[r2SCAN] 4H-SiC, O substituting for C adjacent to N substituting for C (OC–NC), polytype 4H, defect charge +1, local symmetry C1: average O–Si bond length over 3 bonds to the defect O = 1.804 Å, average N–Si bond length over 3 bonds to the defect N = 1.812 Å, total spin moment m_spin = 0 μB
[RPBE at r²SCAN's lattice] beta-Si3N4, O substituting for N (ON), defect charge +1, point group C3h: average O–Si bond length over 3 bonds to the defect O = 1.801 Å